First-principles data

r²SCAN predicts that double perovskite IrMgCa2O6 has a density of 5.70 g/cm³, an energy above competing phases of -42 meV/atom and a cohesive energy of 5.31 eV/atom.